Calculated properties

| formula | space group | system | theory | remark | result |
|---|---|---|---|---|---|
| triclinic Co3Mn4SiO13(OH)3 | P1 | - | r2SCAN+rVV10 | - | largest atomic moment 2.43 μB; magnetisation 0.00 T; lead of parallel spins over the best other order -26 meV per magnetic atom |
| rhombohedral SrMo2O5 | R-3m | - | DFT (r2SCAN) | - | density 6.23 g/cm³; energy above competing phases 55 meV/atom; cohesive energy 5.86 eV/atom; states at Fermi level 0.15 per eV per atom |
| cubic K6MgSi8 | Pa-3 | - | DFT (r2SCAN) | - | net moment 0.00 μB/atom |
| monoclinic ZnIn2SiN4 | P21 | - | DFT (r2SCAN) | - | energy of formation -0.45 eV/atom |
| tetragonal Cd4As2IF | I-42m | - | r2SCAN+rVV10 | - | density 5.76 g/cm³; energy above competing phases 111 meV/atom; cohesive energy 2.32 eV/atom |
| orthorhombic Fe4Ni5Sn9 | Cmmm | - | DFT (r2SCAN) | - | energy of formation -0.03 eV/atom |
| V5Mn2Zn3 | P6/mmm | - | DFT (r2SCAN) | - | largest atomic moment 3.26 μB; magnetisation 0.00 T; size of the spin polarisation at Fermi level 0.00 % |
| trigonal CsRe2N5 | P321 | - | HSEsol | - | calculated least direct gap 1.59 eV; density 6.27 g/cm³; energy above competing phases 310 meV/atom |
| cubic InTi2S4 | Fd-3m | double counting: fixed, bands: r2scan, kelvin: 600 | r2SCAN+DMFT at 600 K with a fixed double counting | - | magnetic ions' share of the states at the poorer edge of the gap by DMFT, taken as 0 if there is no gap or a wide band sets it 0.00 % |
| triclinic BiCu4O3 | P-1 | - | r2SCAN+rVV10 | - | largest atomic moment 0.60 μB; magnetisation 0.00 T; size of the spin polarisation at Fermi level 0.00 %; lead of parallel spins over the best other order -19 meV per magnetic atom |
| rhombohedral Ni3WO6 | R3 | - | r2SCAN+U | - | largest atomic moment 1.68 μB; magnetisation 0.00 T; lead of parallel spins over the best other order -7.4 meV per magnetic atom |
| orthorhombic CaAgCoF6 | P212121 | - | r2SCAN+U | - | density 4.15 g/cm³; energy above competing phases 36 meV/atom |
| rhombohedral InReS3 | R3 | - | r2SCAN+rVV10 | - | net moment 0.00 μB/atom |
| hexagonal ScPtSi | P-62m | - | DFT (r2SCAN) | - | bulk modulus 167 GPa |
| monoclinic Si2CO2 | C2 | - | r2SCAN+rVV10 | - | density 2.94 g/cm³; energy above competing phases 132 meV/atom; cohesive energy 6.44 eV/atom |
| tetragonal Au2SbI | I41/amd | - | r2SCAN+rVV10 | - | energy of formation -0.02 eV/atom |
| PtAu2CrO6 | P41 | - | r2SCAN+U | - | volume 13.4 Å³/atom |
| rhombohedral Sb2Se2S | R-3m | - | r2SCAN+rVV10 | - | bulk modulus 36 GPa |
| ScTiCoPd5 | P4/mmm | - | DFT (r2SCAN) | - | volume 14.8 Å³/atom |
| orthorhombic BaLaFeMoO6 | Amm2 | - | r2SCAN+U | - | energy above competing phases 44 meV/atom |
| PuNi3-type PrNi3 | - | - | DFT (r2SCAN) | 4f moments left out | lead of parallel spins with both orders on one structure 1.2 meV per magnetic atom; change of the lead of parallel spins for each 1% more volume -0.09 meV per magnetic atom; size of the moments with parallel spins over that in the opposed order 1.03; excess volume of parallel spins over the opposed order -0.05 % |
| AgFe2OF5 | Pmma | - | the RPA on the spins' coupling (on r2SCAN+U's orbitals) | - | lead of parallel spins by the RPA -154 meV per magnetic atom |
| orthorhombic Zn3Sb2P4 | Pna21 | - | r2SCAN+rVV10 | - | density 4.51 g/cm³; energy above competing phases 58 meV/atom; cohesive energy 2.93 eV/atom |
| trigonal Cr2Zn(10-10) slab | P-3m1 | - | DFT (r2SCAN) | - | surface energy 1.85 J/m2 |
| tetragonal HgMn4Te4 | I4/mmm | - | r2SCAN+rVV10 | - | largest atomic moment 4.19 μB; magnetisation 0.00 T; lead of parallel spins over the best other order -339 meV per magnetic atom |
| orthorhombic Y4BiO4I(100) slab | Cmmm | - | DFT (r2SCAN) | may be polar | surface energy 1.35 J/m2 |
| L21 Co2MnSn | - | - | DFT (r2SCAN) | - | bulk modulus 173 GPa |
| rhombohedral Sr3As4O12Cl2 | R-3 | - | r2SCAN+rVV10 | - | shear modulus 46.8 GPa; Young's modulus 120 GPa |
| rhombohedral Ta6Co6Al | R-3m | - | DFT (r2SCAN) | - | volume 13.7 Å³/atom |
| trigonal La2FeRhTe6 | P-3m1 | - | r2SCAN+rVV10 | - | density 6.63 g/cm³; energy above competing phases 312 meV/atom; cohesive energy 4.24 eV/atom; states at Fermi level 0.28 per eV per atom |
| triclinic AlPO4 | P-1 | - | DFT (r2SCAN) | - | net moment 0.00 μB/atom |
| tetragonal Cr6PdGa4 | P4/mmm | - | DFT (r2SCAN) | - | density 7.65 g/cm³; energy above competing phases 40 meV/atom; cohesive energy 3.46 eV/atom; states at Fermi level 0.30 per eV per atom |